{"compound": "crystalline Ga2O3", "space_group": "C2/m", "system": "etch reaction 1/2 Ga2O3(s) + 3 HCl(g) + 2 pyridine(g) → GaCl3(py)2(g) + 1.5 H2O(g) (py = pyridine)", "method": "rev-vdW-DF2//r2SCAN+rVV10", "remark": "only r2SCAN+rVV10 has a lab check's verdict", "overall energy of reaction per atom etched [eV]": -2.11}
{"compound": "layered hexagonal phase of GaN with titanium on 18.8% of the cation sites and a compensating cation-vacancy concentration of 6.25% of those sites, constrained to stay flat", "system": "fully relaxed Ga36Ti9N48 supercell, one special quasi-random structure", "method": "r2SCAN+rVV10", "remark": "not checked against measurements", "energy relative to the wurtzite phase [meV per formula unit]": 272.8}
{"compound": "a-Al2O3 slab with 7.2 surface OH per nm²", "system": "MoO2Cl2 adsorbed on a full inhibitor layer of butyltrihydroxysilane (bound by Si(nBu)(OH)3 + OH* → SiC4H11O3* + H2O; 3.6 per nm²), less one molecule per cell,, 1.11 nm² periodic slab model", "method": "transition-state theory on ωB97M-V//r2SCAN+rVV10", "remark": "not checked against measurements; one patch of a glass that a learned potential made; the reference layer relaxed to a lower form; the slab has a lower form; with estimated vibrations", "activation energy of non-dissociative desorption at 400 °C (Arrhenius) [eV]": 0.80, "log10 of the rate constant for non-dissociative desorption in s⁻¹ at 250 °C": 9.6, "log10 of the rate constant for non-dissociative desorption in s⁻¹ at 400 °C": 11.3, "log10 of the rate constant for non-dissociative desorption in s⁻¹ at 550 °C": 12.4}
{"compound": "the reaction Rh(CH2CHCH2)(CO)2* → Rh(CO)2* + CH2CHCH2* on Al/Rh-terminated RhAl(110)", "method": "optB88-vdW//rev-vdW-DF2", "remark": "this method puts whole depositions too far uphill", "ΔEr (each adsorbed species calculated separately) [eV]": -0.26}
{"compound": "interstitial F in amorphous InGaZnO4 (cooled at 270 K/ps)", "system": "at a site where it rests at charge -1 as a fluoride ion, with F bonded to In at 2.17 Å, In at 2.17 Å, Zn at 2.27 Å, Fermi level at the conduction band minimum, against ½F2", "method": "DD-PBE0", "remark": "a learned potential made the glass; not checked against measurements; one site in one model", "formation energy at charge -1 [eV]": -3.64}
{"compound": "a-MoO3 with 4.1 OH/nm² (Mo native oxide model)", "system": "MoOF4 adsorbed, 1.46 nm² periodic slab model", "method": "r2SCAN+rVV10", "remark": "one patch of a glass that a learned potential made", "d(Mo_ads–O_surf), shortest [Å]": 2.29, "d(F_ads–H_surf), shortest [Å]": 1.74, "largest Mo-F bond stretch on adsorption [%]": 4, "net Bader charge of the adsorbed molecule [e]": -0.05}
{"compound": "MgO", "system": "F hopping between interstitial positions, path: the lowest for long-range travel, charge -1", "method": "DFT (PBEsol)", "remark": "not checked against measurements", "migration energy [eV]": 0.79, "activation volume for migration (positive when the barrier increases with pressure) [Å3]": 2.2, "dE_m/dε for in-plane biaxial strain, (001) plane (ε > 0 in tension, min. over orientations) [meV/%]": -275, "strain derivative of the migration barrier for biaxial strain in the (001) plane (tensile positive), maximum over orientations [meV/%]": 93, "lower limit over orientations of the slope of hopping barrier versus tensile strain, uniaxial loading along [110] [meV/%]": -177, "upper limit over orientations of the slope of hopping barrier versus tensile strain, uniaxial loading along [110] [meV/%]": 44}
{"compound": "Al3Y", "space_group": "P63/mmc", "system": "jump of one host Al atom into a neighboring Al vacancy, 2.78 Å jump with fractional vector 0.14, -0.14, 0.5", "method": "LAK + a wind-force scattering model", "remark": "the same calculation in r2SCAN missed its lab check; its sign is often wrong in transition metals", "wind effective charge–resistivity product K for current along the hop direction (negative if the atom is pushed with the electrons) [μΩ·cm]": -207}
{"compound": "two-atom system of uncharged Be and Bi in free space", "system": "head-on impact, CM-frame energies, lowest electronic state obtained", "method": "scalar-relativistic r2SCAN", "remark": "not checked against measurements", "turning-point distance for a collision energy of 300 eV [Å]": 0.627, "turning-point distance for a collision energy of 1000 eV [Å]": 0.4103, "turning-point distance for a collision energy of 3000 eV [Å]": 0.2619}
{"compound": "one indium atom incorporated on the nickel sublattice of NiSi at 0.3 Å below the Ni/Si-terminated (111) face", "system": "axis convention b < a < c, In relaxes away from the substitutional site", "method": "BEEF-vdW on rescaled rev-vdW-DF2 geometries", "remark": "the same calculation in rev-vdW-DF2 missed its lab check on pure metals; metastable, as the impurity lies lower away from the site; reference state: metastable, as a structure with a displaced host atom lies over 1 eV lower", "seg. energy (ref. like site at depth 4.0 Å, negative favors this site) [eV]": -2.73}
{"compound": "wurtzite-type AlN with calcium substituted on 16.7% and hafnium on 16.7% of the cation sites", "system": "(0001) film, 0% biaxial strain, one Al32Ca8Hf8N48 SQS", "method": "r2SCAN+rVV10", "remark": "not checked against measurements", "longitudinal bulk acoustic wave velocity along the c axis, open circuit [km s⁻¹]": 7.31}
{"compound": "RuCpEt(CO)2 adsorbed on bare TiN(100)", "system": "non-dissociative adsorption, θ = 0.86 nm⁻²", "method": "vdW-DF2", "remark": "the same calculation in r2SCAN+rVV10 missed its lab check", "Ead (negative values indicate attraction to the surface) [eV]": -1.01}